Q: What does SevenNet-l3i5+D3(BJ) (machine-learned potential) give for GeSSe (P3m1, no. 156) (-1.6% biaxial strain in the (0001) plane)?
A: The strain-induced change in total energy is 4.781 meV atom⁻¹ and the mean in-plane normal stress in the tension-positive convention is -2.431 GPa.

Q: What does PET-MAD-S 1.6 (machine-learned potential) give for Mg<sub>2</sub>TiSiO<sub>6</sub> (R3, no. 146) (-1.6% biaxial strain in the (10-10) plane)?
A: The strain-induced change in total energy is 5.447 meV atom⁻¹ and the mean in-plane normal stress in the tension-positive convention is -5.984 GPa.

Q: What does AM05 give for ScTaFe<sub>3</sub>Pt<sub>3</sub> (P-4m2, no. 115) (+2% biaxial strain in the (001) plane, other dimensions held)?
A: The net magnetization is 0.7 μB per atom.

Task: estimate the rev-vdW-DF2 result for CrTaS4 (P-6m2) (on the lattice of CrTaSe4).
Answer: near-Fermi-level density of states (DOS, window half-width ≈ 0.2 eV) 0.578 states/eV per atom, spin polarization P close to the Fermi level 9.60 % and maximum site-projected spin moment 0.139 μ_B

Q: What does rev-vdW-DF2 give for Sn<sub>2</sub>SiS<sub>4</sub> (P2<sub>1</sub>/c, no. 14) (+3% uniaxial strain along [010])?
A: The average volume per atom is 24 Å^3/atom.

Task: estimate the MACE-MPA-0+D3(BJ) (machine-learned potential) result for ordered Hf<sub>0.5</sub>Ti<sub>0.5</sub>I<sub>4</sub> (C2, no. 5).
Answer: E<sub>f</sub> -1.2 eV/atom

Q: What does B3LYP+D3(BJ) give for Zr<sub>3</sub>GeO<sub>8</sub> (P4/mmm, no. 123) (at 4.5 GPa) (remark: doubtful: the step to a band edge, which was taken from another method's bands, may not hold here)?
A: The calculated lowest direct bandgap is 2.123 eV.

Task: estimate the RPBE result for ordered Ge<sub>0.25</sub>Si<sub>0.75</sub> (Cm, no. 8).
Answer: calculated lowest direct bandgap 0.495 eV

Q: What does PET-MAD-S 1.6 (machine-learned potential) give for ZrRh (Pm-3m, no. 221)?
A: The E<sub>f</sub> is -0.8 eV/atom.

Q: What does DFT (PBE) give for Sr<sub>2</sub>TiRuO<sub>6</sub> (P4/mbm, no. 127) (+1% biaxial strain in the (001) plane)?
A: The average volume per atom is 12 Å^3/atom.

Task: estimate the DFT (PBE) result for Bi12DyFe4 (Immm).
Answer: average volume per atom 27 Å^3/atom

Task: estimate the r²SCAN+D3(BJ) result for cubic BN (at 4.5 GPa).
Answer: static dielectric constant ε<sub>0</sub> 7
Measurements on BN (cubic, F-43m) at ambient pressure find a static permittivity of 7.1 (300 K, IR reflectivity).